Simulation summary

Ta2Al3Co3 (C222, no. 21) | r2SCAN (remark: doubtful: the cell and its end members may not have kept one structure) | energy of mixing from TaAl3 and TaCo3 in the I4/mmm structure: 109.4 meV/atom